Computed values

MgVI4 (space group R-3m), Sc substituting for Mg, 1 in 4; DSH (remark: doubtful: the moment doesn't fit the electron count, so bands are partly filled on this k-mesh); theoretical maximum gap around the Fermi energy 3.881 eV; theoretical E_LUMO − E_HOMO 0.000 eV; net magnetic moment of the simulation cell (spin only) 12 Bohr magnetons; largest atomic spin magnetic moment 2.862 Bohr magnetons
RhAgF6 (space group R-3), Li substituting for Ag, 1 in 4; PBEsol; substitution energy -3.53 eV
MgAg3Ga3 (space group R-3m), (11-20) surface, 8.3 Å film; r2SCAN (remark: doubtful); DOS within ~0.2 eV of EF 0.308 states/eV per atom
Mg₂RuPt₉ (space group P4/mmm, #123), neutral magnesium vacancy defect (Vac(Mg)), 24-atom cell, from the pure elements; rev-vdW-DF2 (remark: doubtful: it includes the strain energy of another functional's geometry); defect formation energy 3.10 eV